DFT results

| Formula | Symmetry | Case | Method | Substitution energy [eV] |
|---|---|---|---|---|
| AuCuZn2 | No. 59 | Mn_Cu defect, 1-in-8 replacement | DFT (PBEsol) | 0.49 |